First-principles data

According to r²SCAN, an O atom (bonded to 2 In and 2 Ga; 2.81 Å from the defect) at an O vacancy (charge 0; the missing O was bonded to 3 In and 1 Ga; nearest metals In at 1.7 Å, Ga at 1.8 Å, In at 2.4 Å, In at 2.6 Å and Zn at 3.3 Å) in InGaZnO4 (amorphous, low density, 5.53 g/cm³) (remark: such values missed their lab check; a learned potential made the glass) has a ¹⁷O quadrupolar coupling constant C_Q of 3.21 MHz and a η_Q of 0.81.
According to LAK on r2SCAN geometries, an O atom (neighbours Zn at 1.98 Å (which has 4 O), Zn at 1.98 Å (4 O), Zn at 2.04 Å (4 O), In at 2.09 Å (5 O); 3.14 Å from the defect) at an O vacancy holding one H (charge +1; as H on metal; the missing O was bonded to 1 In, 1 Ga and 1 Zn; nearest metals Zn at 1.8 Å, Ga at 2.0 Å, In at 2.7 Å, Zn at 3.3 Å and Zn at 3.4 Å) in non-crystalline In–Ga–Zn oxide with [In]:[Ga]:[Zn] = 5:1:6 (remark: such values missed their lab check; a learned potential made the glass) has a ¹⁷O quadrupolar coupling constant C_Q of 2.12 MHz and a η_Q of 0.68.
According to r²SCAN, an O atom (bonded to 1 In and 3 Zn; 3.34 Å from the defect) at an O vacancy (charge 0; the missing O was bonded to 1 In and 3 Zn; nearest metals Zn at 1.4 Å, Zn at 1.8 Å, Zn at 1.9 Å, In at 2.3 Å and Zn at 3.0 Å) in a-InZnO (In:Zn = 1:1) (remark: such values missed their lab check; a learned potential made the glass) has a ¹⁷O quadrupolar coupling constant C_Q of 2.07 MHz and a η_Q of 0.37.
At the r²SCAN level, an O atom (bonded to 1 In, 1 Ga and 2 Zn; 3.90 Å from the defect) at an O vacancy (charge +2; the missing O was bonded to 2 In and 1 Zn; nearest metals In at 2.2 Å, In at 2.5 Å, Zn at 2.7 Å, Ga at 3.4 Å and Ga at 3.5 Å) in non-crystalline In–Ga–Zn oxide with [In]:[Ga]:[Zn] = 1:3:2 (remark: such values missed their lab check; a learned potential made the glass; includes a lasting rearrangement of the glass) shows a ¹⁷O quadrupolar coupling constant C_Q of -2.40 MHz and a η_Q of 0.75.
According to r2SCAN with semicore states, an O atom (bonded to 4 In at 2.10 to 2.50 Å) in a-InZnO (In:Zn = 5:1) (sample 1, generated by quenching, no defect introduced) (remark: such values missed their lab check; a learned potential made the glass) has a ¹⁷O quadrupolar coupling constant C_Q of 2.86 MHz.
According to LAK on r2SCAN geometries, an O atom (bonded to 2 In and 2 Ga; to 1 In and 2 Ga without the defect; 2.58 Å from the defect) at an O vacancy holding one H (charge -1; as H on metal; the missing O was bonded to 3 In and 1 Ga; nearest metals In at 1.7 Å, Ga at 2.2 Å, In at 2.2 Å, Ga at 2.5 Å and Ga at 3.5 Å) in a-InGaO (In:Ga = 2:1) (remark: such values missed their lab check; a learned potential made the glass; metals trap two of the electrons, and in HSE06 such forms are almost never as stable as charge +1; the sign means little, as η is near 1) has a ¹⁷O quadrupolar coupling constant C_Q of 2.38 MHz.
According to HSE06 on r2SCAN geometries, an O atom (bonded to 3 Ga; 3.06 Å from the defect) at interstitial H (charge -1; as H on metal; nearest metals Ga at 1.5 Å, Ga at 1.9 Å, Ga at 2.9 Å, Ga at 3.2 Å and Ga at 3.3 Å) in Ga2O3 (amorphous) (remark: such values missed their lab check; a learned potential made the glass; usually not the lowest form at this charge) has a ¹⁷O quadrupolar coupling constant C_Q of 5.80 MHz.
At the HSE06 on r2SCAN geometries level, an O atom (bonded to 3 Ga; 2.61 Å from the defect) at interstitial H (charge -1; as H on metal; nearest metals Ga at 1.6 Å, Ga at 1.7 Å, Ga at 2.9 Å, Ga at 3.1 Å and Ga at 3.2 Å) in non-crystalline In–Ga–Zn oxide with [In]:[Ga]:[Zn] = 1:4:1 (remark: such values missed their lab check; a learned potential made the glass; usually not the lowest form at this charge) shows a ¹⁷O quadrupolar coupling constant C_Q of 5.12 MHz.
According to HSE06 on r2SCAN geometries, an O atom (bonded to 1 Ga and 3 Zn at 1.85 to 2.43 Å) in a-GaZnO (Ga:Zn = 1:1) (sample 1, generated by quenching, no defect introduced) (remark: such values missed their lab check; a learned potential made the glass) has a ¹⁷O quadrupolar coupling constant C_Q of 4.16 MHz.
According to LAK on r2SCAN geometries, an O atom (bonded to 3 In at 2.07 to 2.26 Å) in amorphous In-Ga oxide (In:Ga = 3:1) (defect-free, quenched sample 2) (remark: such values missed their lab check; a learned potential made the glass) has a ¹⁷O quadrupolar coupling constant C_Q of 2.30 MHz.
According to HSE06 on r2SCAN geometries, an O atom (bonded to 2 In and 2 Ga; to 1 In and 2 Ga without the defect; 2.61 Å from the defect) at an O vacancy (charge +2; the missing O was bonded to 2 In and 1 Ga; nearest metals Ga at 2.5 Å, In at 2.5 Å, In at 2.6 Å, Ga at 2.7 Å and In at 3.4 Å) in amorphous In-Ga oxide (In:Ga = 1:1) (remark: such values missed their lab check; a learned potential made the glass; the sign means little, as η is near 1) has a ¹⁷O quadrupolar coupling constant C_Q of -2.75 MHz.
At the HSE06 on r2SCAN geometries level, an O atom (bonded to 4 Zn; 2.83 Å from the defect) at an O vacancy holding one H (charge -1; as H on metal; the missing O was bonded to 1 In and 3 Zn; nearest metals Zn at 1.5 Å, Zn at 1.8 Å, In at 2.0 Å, Zn at 2.5 Å and Zn at 3.1 Å) in a-InZnO (In:Zn = 1:3) (remark: such values missed their lab check; a learned potential made the glass; it may ionize in a larger cell; metals trap two of the electrons, and in HSE06 such forms are almost never as stable as charge +1) shows a ¹⁷O quadrupolar coupling constant C_Q of -1.35 MHz.
At the r²SCAN level, an O atom (bonded to 1 Ga and 2 Zn; to 2 Ga and 1 Zn without the defect; 2.90 Å from the defect) at an O vacancy holding one H (charge +1; as H on metal; the missing O was bonded to 1 In and 2 Ga; nearest metals Ga at 2.1 Å, Ga at 2.4 Å, In at 2.7 Å, Zn at 3.2 Å and Zn at 3.2 Å) in amorphous In-Ga-Zn oxide (In:Ga:Zn = 2:1:2) (remark: such values missed their lab check; a learned potential made the glass) shows a ¹⁷O quadrupolar coupling constant C_Q of 4.46 MHz and a η_Q of 0.83.
At the r²SCAN level, an O atom (bonded to 4 In at 2.04 to 2.29 Å) in In2O3 (amorphous) (sample 1, generated by quenching, no defect introduced) (remark: such values missed their lab check; a learned potential made the glass) shows a ¹⁷O quadrupolar coupling constant C_Q of -3.91 MHz and a η_Q of 0.18.
According to HSE06 on r2SCAN geometries, an O atom (bonded to 3 In at 2.07 to 2.15 Å) in non-crystalline In–Ga–Zn oxide with [In]:[Ga]:[Zn] = 4:2:3 (sample 4, generated by quenching, no defect introduced) (remark: such values missed their lab check; a learned potential made the glass) has a ¹⁷O quadrupolar coupling constant C_Q of 3.91 MHz.
According to r²SCAN, an O atom (bonded to 1 Ga and 2 Zn; 3.84 Å from the defect) at an O vacancy (charge 0; the missing O was bonded to 2 In and 2 Zn; nearest metals Zn at 1.7 Å, In at 1.7 Å, In at 2.3 Å, Zn at 3.0 Å and Ga at 3.5 Å) in amorphous In-Ga-Zn oxide (In:Ga:Zn = 1:1:2) (remark: such values missed their lab check; a learned potential made the glass; the structure isn't a minimum in HSE06) has a ¹⁷O quadrupolar coupling constant C_Q of 4.35 MHz and a η_Q of 0.79.
According to LAK on r2SCAN geometries, an O atom (bonded to 4 In at 2.08 to 2.52 Å) in non-crystalline In–Ga–Zn oxide with [In]:[Ga]:[Zn] = 4:1:1 (sample 2, generated by quenching, no defect introduced) (remark: such values missed their lab check; a learned potential made the glass) has a ¹⁷O quadrupolar coupling constant C_Q of 2.96 MHz.
At the LAK on r2SCAN geometries level, an O atom (bonded to 1 In and 2 Ga; 3.93 Å from the defect) at an O vacancy holding one H (charge +1; as H on metal; the missing O was bonded to 3 In and 1 Zn; nearest metals In at 1.9 Å, In at 2.2 Å, In at 2.3 Å, Ga at 3.5 Å and Zn at 3.5 Å) in non-crystalline In–Ga–Zn oxide with [In]:[Ga]:[Zn] = 2:1:1 (remark: such values missed their lab check; a learned potential made the glass; includes a lasting rearrangement of the glass) shows a ¹⁷O quadrupolar coupling constant C_Q of 5.31 MHz.
According to HSE06 on r2SCAN geometries, an O atom (neighbours Ga at 1.81 Å (which has 4 O), In at 2.14 Å (6 O), In at 2.16 Å (4 O); 2.74 Å from the defect) at an O vacancy holding two H (charge 0; as two H on metals; the missing O was bonded to 2 In, 1 Ga and 1 Zn; nearest metals Zn at 1.9 Å, Ga at 2.1 Å, In at 2.5 Å, In at 3.1 Å and In at 3.6 Å) in amorphous In-Ga-Zn oxide (In:Ga:Zn = 3:2:1) (remark: such values missed their lab check; a learned potential made the glass) has a ¹⁷O quadrupolar coupling constant C_Q of 4.99 MHz and a η_Q of 0.38.
At the LAK on r2SCAN geometries level, an O atom (bonded to 1 In, 1 Ga and 2 Zn; 2.59 Å from the defect) at an O vacancy holding one H (charge -1; as H on metal; the missing O was bonded to 1 Ga and 3 Zn; nearest metals Ga at 1.7 Å, Zn at 2.0 Å, Zn at 2.7 Å, Zn at 3.1 Å and Zn at 3.2 Å) in non-crystalline In–Ga–Zn oxide with [In]:[Ga]:[Zn] = 1:3:6 (remark: such values missed their lab check; a learned potential made the glass; it may ionize in a larger cell; metals trap two of the electrons, and in HSE06 such forms are almost never as stable as charge +1; the sign means little, as η is near 1) shows a ¹⁷O quadrupolar coupling constant C_Q of -2.61 MHz.
According to HSE06 on r2SCAN geometries, an O atom (bonded to 3 In; 3.88 Å from the defect) at interstitial H (charge -1; as H on metal; nearest metals In at 1.9 Å, In at 1.9 Å, In at 2.4 Å, Zn at 2.7 Å and In at 3.0 Å) in non-crystalline In–Ga–Zn oxide with [In]:[Ga]:[Zn] = 10:1:1 (remark: such values missed their lab check; a learned potential made the glass; usually not the lowest form at this charge) has a ¹⁷O quadrupolar coupling constant C_Q of 6.36 MHz.
At the r²SCAN level, an O atom (bonded to 2 In and 2 Ga at 1.87 to 2.42 Å) in amorphous In-Ga-Zn oxide (In:Ga:Zn = 3:1:2) (defect-free, quenched sample 7) (remark: such values missed their lab check; a learned potential made the glass; the sign means little, as η is near 1) shows a ¹⁷O quadrupolar coupling constant C_Q of 2.30 MHz and a η_Q of 0.97.